DFT results

orthorhombic beryllium fluoride in Pbcm, No. 57 | rev-vdW-DF2 | net moment 0.0 μB/atom
TbHfTaN4 in Pbca | DFT (r2SCAN) (remark: 4f moments left out) | net moment 0.0 μB/atom
monoclinic BaSn2O5 in C2/m, No. 12 | DFT (r2SCAN) | net moment 0.0 μB/atom
orthorhombic Sc2GaN3 in Pnma, No. 62 | DFT (r2SCAN) | net moment 0.0 μB/atom